DFT results

According to r²SCAN + T-matrix, an As_Ga center in ZnInGaO4 (space group R3m) (ordered host, defect in charge state 0) (remark: not checked against measurements; the real, disordered material conducts heat much less well; rough, as an atom is too loosely held to be harmonic) has a first (lowest) phonon-scattering resonance frequency, from phase shifts, whether sharp or broad of 1.8 THz.